Within Boltzmann equation in r²SCAN+rVV10, Sr₂AsCl (space group R3̄m, no. 166) is found to have a share of the lattice thermal conductivity that is tunnelling between modes at 300 K by the Boltzmann equation in r2SCAN of 4.60 %, a ratio of the lattice thermal conductivity in r2SCAN with dispersion forces at 300 K in the best direction to that in the worst of 1.73, a lattice thermal conductivity in r2SCAN with dispersion forces at 300 K in the worst direction of 1.21 W/(m K), a mean width of the phonons, as a share of their frequency, in r2SCAN with dispersion forces at 300 K of 3.3 % and a mean lattice thermal conductivity at 300 K by the Boltzmann equation in r2SCAN of 1.79 W/(m K). CsSn6Te8 (space group C2/m) was studied in r²SCAN+rVV10, where its plasma frequency along a equals 0.60 eV, its plasma frequency along b equals 2.45 eV, its plasma frequency along c equals 2.89 eV and its highest plasma frequency of any direction equals 2.89 eV. Ag₃In₂ (space group P3̄m1, no. 164) was studied in r2SCAN, where its spin polarisation of the current, negative for the minority spin equals 0.00 %, its lowest plasma frequency of any direction equals 6.30 eV, its highest plasma frequency of any direction equals 6.59 eV, its resistivity times mean free path equals 13.9 10⁻¹⁶ Ω m², its resistivity times mean free path, along the best axis equals 13.7 10⁻¹⁶ Ω m² and its resistivity times mean free path, along the worst axis equals 14.5 10⁻¹⁶ Ω m². MnFe₂Sn₃ (space group Cmmm, no. 65) was studied in r2SCAN, where its largest atomic moment equals 3.27 μB, its magnetisation equals 0.79 T, its size of the spin polarisation at Fermi level equals 14 % and its lead of parallel spins over the best other order equals 9 meV per magnetic atom. Dy₃BiO₄Cl₄ (space group Amm2, no. 38) was studied in HSE06 (remark: 4f levels left out), where its calculated band gap equals 5.4 eV. The (105) surface of Sc4HfN5 (space group Immm) was studied in r2SCAN, where its surface energy equals 1.5 J/m². Within Boltzmann equation in r²SCAN, α-calcium zinc phosphate (temperature: 50, grain: 3) is found to have a mean lattice thermal conductivity at 50 K by the Boltzmann equation in r2SCAN of 29.67 W/(m K), a lattice thermal conductivity in its worst direction at 50 K by the Boltzmann equation in r2SCAN of 22.64 W/(m K), a ratio of the best direction's lattice thermal conductivity to the worst's at 50 K by the Boltzmann equation in r2SCAN of 1.66, a mean width of the phonons, as a share of their frequency, at 50 K by the Boltzmann equation in r2SCAN of 0.19 %, a share of the lattice thermal conductivity that is tunnelling between modes at 50 K by the Boltzmann equation in r2SCAN of 0.06 % and a mean lattice thermal conductivity in grains of 3 nm at 50 K by the Boltzmann equation in r2SCAN of 0.409 W/(m K). Within r²SCAN+rVV10, KSrN4 (space group C2/m) is found to have an energy of formation of -0.5 eV per atom. rock-salt VC (space group Fm-3m) was studied in r2SCAN, where its energy of formation equals -0.5 eV per atom. As measured, it has a formation enthalpy of -101.78 kJ/mol, or -0.52746 eV/atom (298 K). LiAl₂NbO₆ (space group R3, no. 146) was studied in r2SCAN, where its highest vibration at Γ, without the longitudinal shift equals 826 cm⁻¹, its strongest Raman line between 700 and 1400 cm⁻¹ equals 826 cm⁻¹, its scattering efficiency of the strongest Raman line between 700 and 1400 cm⁻¹ equals 95.1 10⁻⁹ per cm and steradian, its share of the strongest Raman line between 700 and 1400 cm⁻¹ in the spectrum's area equals 27 % and its scattering efficiency of all the Raman lines between 700 and 1400 cm⁻¹, longitudinal ones aside equals 95.1 10⁻⁹ per cm and steradian. Sr₃AlN₃ (space group P6₃/m, no. 176) was studied in r2SCAN, where its bulk modulus equals 63 GPa. Mg₃WN₄ (space group Pmn2₁, no. 31) was studied in r2SCAN, where its lattice thermal conductivity along a at 300 K by the Boltzmann equation in r2SCAN equals 38.72 W/(m K), its lattice thermal conductivity along b at 300 K by the Boltzmann equation in r2SCAN equals 31.64 W/(m K), its lattice thermal conductivity along c at 300 K by the Boltzmann equation in r2SCAN equals 41.79 W/(m K), its free path beyond which half of the heat is carried at 300 K by the Boltzmann equation in r2SCAN equals 207.7 nm, its mean lattice thermal conductivity with one isotope of each element at 300 K by the Boltzmann equation in r2SCAN equals 38.78 W/(m K) and its share of the heat-carrying phonons' scattering that is by four-phonon collisions at 300 K by the Boltzmann equation in r2SCAN equals 2.0 %. Within r2SCAN, the (11-20) surface of RbRuF6 (space group R-3m) is found to have a surface energy of 0.1 J/m². Ca3Ga3TaSi2O14 (space group P321) was studied in r2SCAN, where its density equals 4.63 g/cm³, its energy above competing phases equals 5 meV/atom and its cohesive energy equals 6.00 eV/atom. When it is measured, the density is 4.63 g/cm³ (langasite type, single crystal, 298 K). Zr₂RhAl₃ (011̄5) (space group R3̄m, no. 166) was studied in r2SCAN, where its surface energy equals 2.0 J/m². wurtzite-derived Zn₂PN₃ was studied in HSE06, where its least vertical distance from the electrons' band to the next, near its edge, in HSE06, up to 5 eV equals 1.89 eV.